Calculated properties

According to HSE06, the (100) surface of CdSnO3 in Pnma (11.2 Å film) has a valence band maximum below the vacuum level of 7.3 eV.
According to HSE06+D3, a 2D sheet of monoclinic Ge1 Mg1 O3 in P2₁/m, no. 11 (2 layers) has a valence band maximum below the vacuum level of 9.2 eV.
At the EV93 level, a (010)-oriented beta-AgGaO₂ surface (14.2 Å film) shows a valence band maximum below the vacuum level of 5.3 eV.
At the HSE06 level, a 2D sheet of Hf5 S8 Se2 shows a valence band maximum below the vacuum level of 6.7 eV.